Calculated properties

Task: estimate the r2SCAN meta-GGA result for Mg<sub>2</sub>VAu<sub>8</sub> (space group C2/m).
Answer: Bader partial charge averaged over Mg sites 1.64 e, Bader partial charge averaged over V sites 1.26 e and Bader partial charge averaged over Au sites -0.57 e

Q: What does r2SCAN+U+rVV10 give for TlCrGe2Cl8 (space group P-3)?
A: The magnitude of the Cr spin magnetic moment with spin-orbit coupling is 2.71 Bohr magnetons and the spin contribution to the total magnetic moment with SOC is 3.00 μB per formula unit.

Q: What does r2SCAN+rVV10 give for C<sub>9</sub>H<sub>13</sub>ClN<sub>2</sub>O<sub>2</sub> (space group P-1)?
A: The elastic constant C<sub>45</sub> is -0.2 GPa, the elastic constant C<sub>46</sub> is 1.0 GPa and the elastic constant C<sub>56</sub> is -0.4 GPa.

Task: estimate the r2SCAN meta-GGA result for BaPd5Ag7 (space group Imm2).
Answer: volume 18.4 A^3/atom

Task: estimate the r2SCAN+rVV10 result for LaSe2 (space group P21/c).
Answer: hole mass parallel to the c-axis 0.13 m_e, hole mass along the b-axis 0.22 m_e and a-axis hole effective mass 19 m_e

Task: estimate the r2SCAN meta-GGA result for Ca<sub>3</sub>Sn<sub>2</sub>N<sub>2</sub> (space group P2<sub>1</sub>/m).
Answer: reflectivity at 450 nm 34 %, reflectivity at 550 nm 36 %, reflectivity at 633 nm 35 % and reflectivity at 650 nm 34 %

Task: estimate the r2SCAN+U result for BaV(PO<sub>4</sub>)<sub>2</sub> (space group C2/m).
Answer: bulk modulus divided by modulus of rigidity 1.49, speed of sound (longitudinal) 5.83 km s⁻¹, v<sub>t</sub> 3.47 km s⁻¹, Debye sound velocity v<sub>D</sub> 3.84 km s⁻¹, Debye temperature T<sub>D</sub> 480 K and κ<sub>min</sub> 1.3 W/(m·K)

Q: What does r2SCAN meta-GGA give for Mn<sub>3</sub>ZnCN (space group P-3m1)?
A: The Mn 3d partial density of states at the Fermi level per eV per Mn atom is 0.44, the Zn 3d partial density of states at the Fermi level per eV per Zn atom is 0.008, the C 2p partial density of states at the Fermi level per eV per C atom is 0.11 and the N 2p partial density of states at the Fermi level per eV per N atom is 0.15.

Task: estimate the HSE06 hybrid DFT result for La2ScPd4Sb3 (space group P-4m2).
Answer: calculated band gap E<sub>g</sub> 0.00 eV

Task: estimate the r2SCAN+U+rVV10 result for Cs<sub>2</sub>WCl<sub>2</sub>F<sub>4</sub> (space group C2/m).
Answer: hole mass along the b-axis 6.4 m_e

Task: estimate the r2SCAN meta-GGA result for Ta<sub>6</sub>CoSn<sub>2</sub> (space group P-62m).
Answer: calculated band gap with SOC 0.00 eV

Task: estimate the r2SCAN+rVV10 result for PbIn<sub>2</sub>I<sub>6</sub> (space group R3).
Answer: average atomic basin volume of lead from Bader analysis 29.4 Å³, average atomic basin volume of indium from Bader analysis 25.6 Å³ and average atomic basin volume of iodine from Bader analysis 47.5 Å³

Q: What does r2SCAN meta-GGA give for Ba<sub>4</sub>PdGa<sub>3</sub> (space group Pmm2)?
A: The main component V<sub>zz</sub> of the EFG tensor at Pd is -5.55 ×10²¹ V/m², the Pd quadrupolar asymmetry parameter η<sub>Q</sub> is 0.10, the modulus of the palladium nuclear quadrupole coupling e²Qq/h is 88.6 MHz and the highest zero-field quadrupole resonance frequency of the Pd nuclei is 26.5 MHz.

Task: estimate the r2SCAN meta-GGA result for La<sub>2</sub>BiAsO<sub>6</sub> (space group Cmc2<sub>1</sub>).
Answer: Bi 6p orbital occupancy per atom 1.4, barycentre of the filled part of the Bi 6p band referenced to the valence band edge E<sub>v</sub> -3.55 eV, As 4s orbital occupancy per atom 1.3, barycentre of the filled part of the As 4s band referenced to the valence band edge E<sub>v</sub> -7.19 eV, As 4p orbital occupancy per atom 1.7 and barycentre of the filled part of the As 4p band referenced to the valence band edge E<sub>v</sub> -4.07 eV

Task: estimate the r2SCAN+rVV10 result for Ba<sub>6</sub>P<sub>3</sub>ICl<sub>2</sub> (space group C2/m).
Answer: main component V<sub>zz</sub> of the EFG tensor at I -4.28 ×10²¹ V/m², I quadrupolar asymmetry parameter η<sub>Q</sub> 0.44, modulus of the iodine nuclear quadrupole coupling e²Qq/h 71.3 MHz, highest zero-field quadrupole resonance frequency of the I nuclei 20.7 MHz, main component V<sub>zz</sub> of the EFG tensor at Cl -0.58 ×10²¹ V/m² and Cl quadrupolar asymmetry parameter η<sub>Q</sub> 0.45

Q: What does r2SCAN meta-GGA give for TiSiAs (space group P4/nmm)?
A: The imaginary part of the interband dielectric function at 3 eV is 24 and the imaginary part of the interband dielectric function at 5 eV is 16.

Q: What does r2SCAN meta-GGA give for CrFe<sub>2</sub>Pd<sub>6</sub> (space group Fmmm)?
A: The magnetization is 0.41 T and the spin polarisation at the Fermi level is -48 %.

Task: estimate the r2SCAN+U shifted to the HSE06 gap result for ZnCr<sub>2</sub>PaO<sub>8</sub> (space group F222).
Answer: n<sub>a</sub>(589 nm) 3.49, RI at 589 nm (along b) 2.44 and refractive index at 589 nm for light polarized along c 2.43

Q: What does r2SCAN meta-GGA give for Ti<sub>2</sub>Ni<sub>2</sub>Ag (space group P4/mbm)?
A: The optical dielectric constant (real part, 633 nm) is 5.9 and the imaginary part of the dielectric function at 633 nm is 24.

Q: What does r2SCAN meta-GGA give for SrYbH<sub>2</sub>Cl<sub>2</sub> (space group P4mm)?
A: The electron effective mass in the ab plane is 0.48 m_e and the electron effective mass along the c axis is 0.86 m_e.

Q: What does r2SCAN meta-GGA give for NiIr3Ge4 (space group Pm)?
A: The shortest Ni–Ge distance is 2.43 angstrom and the shortest Ir–Ge distance is 2.44 angstrom.

Task: estimate the r2SCAN meta-GGA result for Cd<sub>2</sub>Zn<sub>2</sub>SF<sub>6</sub> (space group Fd-3m).
Answer: volume 14.1 A^3/atom

Q: What does r2SCAN meta-GGA give for Ba<sub>3</sub>Au<sub>4</sub>Si<sub>4</sub> (space group C2/m)?
A: The Bader partial charge averaged over Ba sites is 1.30 e, the Bader partial charge averaged over Au sites is -0.94 e and the Bader partial charge averaged over Si sites is -0.03 e.

Task: estimate the r2SCAN+rVV10 result for C2H5ClZn (space group Pbca).
Answer: modulus of the chlorine nuclear quadrupole coupling e²Qq/h 14.0 MHz and highest zero-field quadrupole resonance frequency of the Cl nuclei 7.53 MHz